With HSE06, we obtain for Sn on Si's site next to interstitial H in diamond cubic Si (Fd-3m) (charge 0, spin 1/2, about C3v symmetry, nucleus: Si with 4 Si at 2.35 to 2.36 Å, 6.02 Å from the atom with the most spin, mean of 3 alike) (remark: this charge is never the stable one; sensitive to the k-mesh; rough, as it's sensitive to the k-mesh; the isotropic part lacks core polarization) a ²⁹Si isotropic hf coupling (A_xx + A_yy + A_zz)/3 of -6.99 MHz and an axial component b of the ²⁹Si hyperfine tensor (A∥ = a + 2b) of -1.57 MHz.